DFT results

According to r2SCAN+rVV10, glassy Hf$_{0.57}$Al$_{0.43}$O$_{1.785}$ (remark: a learned potential made the glass) has a mass per unit volume of 7.380 g cm⁻³, an elastic modulus (E) of 155 GPa, a ⟨CN_cation⟩ of 5.75, an avg. bond length of 2.003 Å and a formation energy per atom of -3.53 eV per atom.

According to r2SCAN+rVV10, glassy Si$_{0.3}$In$_{0.25}$Zn$_{0.25}$W$_{0.2}$O$_{1.825}$ (remark: a learned potential made the glass) has a mass per unit volume of 5.185 g cm⁻³, an elastic modulus (E) of 76.8 GPa, a ⟨CN_cation⟩ of 4.69, an avg. bond length of 1.910 Å and a formation energy per atom of -2.24 eV per atom.

According to DFT-r2SCAN, glassy H$_{0.38}$N$_{0.32}$Si$_{0.16}$B$_{0.14}$ (density 2.545 g/cm³) (remark: a learned potential made the glass) has a DC dielectric constant of 8.56.

According to r2SCAN with HSE06's shift, amorphous Ge20Te80 (remark: a learned potential made the glass) has a refractive index at 1550 nm of 4.478.

According to a learned potential, amorphous Ta45Al35Y20 oxide has a density (d) of 5.939 g cm⁻³, a number density of 75.46 atoms/nm³ and a ⟨CN_cation⟩ of 5.527.

At the r2SCAN with HSE06's shift level, amorphous Ge30S49Te21 (remark: a learned potential made the glass) shows a refractive index at 1550 nm of 2.476.

According to r2SCAN with HSE06's shift, amorphous Bi50Pb50 oxide (remark: a learned potential made the glass) has a theoretical Tauc gap energy E$_{T}$ of 2.85 eV and a refractive index at 633 nm of 2.334.

At the DFT-r2SCAN level, amorphous Ni50Ta38B12 (remark: a learned potential made the glass) shows a mass per unit volume of 12.83 g cm⁻³, a mean coordination number of 11.9, an avg. bond length of 2.620 Å and a formation energy per atom of -0.171 eV per atom.

At the a learned potential level, glassy As$_{24}$Ge$_{21.5}$S$_{54.5}$ shows a density (d) of 3.020 g cm⁻³, a number density of 35.61 atoms/nm³ and a mean coordination number of 2.67.

According to DFT-HSE06, amorphous Al40.5Y36Si13.5Ta10 oxide (remark: a learned potential made the glass) has a theoretical electronic band gap taking tail states into account of 5.42 eV.

At the r2SCAN+D3 level, glassy As$_{24}$Ge$_{31.5}$Se$_{44.5}$ (remark: a learned potential made the glass) shows a formation energy per atom of -0.0746 eV per atom.

At the r2SCAN with HSE06's shift level, glassy Ge$_{21}$Se$_{29}$Te$_{50}$ (remark: a learned potential made the glass) shows a refractive index at 1550 nm of 3.777.

At the DFT-r2SCAN level, glassy Zr$_{0.58}$Hf$_{0.31}$Ti$_{0.11}$O$_{2}$ (remark: a learned potential made the glass) shows a DC dielectric constant of 22.7.

At the r2SCAN+rVV10 level, amorphous Zn42Ge29W20Ga9 oxide (remark: a learned potential made the glass) shows a mass per unit volume of 5.401 g cm⁻³, an elastic modulus (E) of 67.5 GPa, a ⟨CN_cation⟩ of 4.57, an avg. bond length of 1.890 Å and a formation energy per atom of -1.87 eV per atom.

At the r2SCAN with HSE06's shift level, amorphous Zn62W20Ge18 oxide (remark: a learned potential made the glass) shows a theoretical Tauc gap energy E$_{T}$ of 4.14 eV and a refractive index at 633 nm of 1.967.

According to r2SCAN+rVV10, glassy Si$_{0.54}$B$_{0.31}$P$_{0.15}$O$_{1.92}$ (remark: a learned potential made the glass) has a mass per unit volume of 2.218 g cm⁻³, an elastic modulus (E) of 49.2 GPa, a ⟨CN_cation⟩ of 3.74, an avg. bond length of 1.544 Å and a formation energy per atom of -2.72 eV per atom.